Formula  Symmetry  Method  Result
K1 Li5 Sn2  R-3m  DFT-r2SCAN  lowest plasma energy ħω_p over all polarisations 3.07 eV; solar absorptance α_s (flat surface) 50 %; plasmonic quality factor −ε_1/ε_2 at 633 nm 0.00; R at 633 nm 17 %; 633 nm reflectivity contrast between light polarizations 10 points; ω_p,mid/ω_p,max (principal values) 1
Pb1 Se2  I4/mcm  r2SCAN+rVV10  average volume per atom 27 Å^3/atom